| Formula | Case | Method | Remark | Result |
|---|---|---|---|---|
| Mo(NMe2)4 adsorbed on hydroxylated anatase TiO2(001), with 4.7 terminal OH per nm² | molecularly adsorbed at 0.78 per nm² | r²SCAN+rVV10 | the gap nearly closes, so it's sensitive to the cell and method; the real surface's reconstruction is left out | shortest bond from adsorbate N to surface Ti 2.15 Å; shortest bond from adsorbate Mo to surface O 2.05 Å; largest change in Mo-N bond length on adsorption 0.205 Å; largest change in C-N bond length on adsorption 0.022 Å; largest change in C-H bond length on adsorption -0.010 Å |
| Mo(NtBu)2(NMe2)2 adsorbed on bare TiN(100) | molecularly adsorbed at 0.56 per nm² | r²SCAN+rVV10 | - | shortest bond from adsorbate N to surface Ti 1.94 Å; shortest bond from adsorbate Mo to surface N 2.06 Å; largest change in Mo-N bond length on adsorption 0.296 Å; largest change in C-N bond length on adsorption 0.031 Å; largest change in C-C bond length on adsorption 0.012 Å |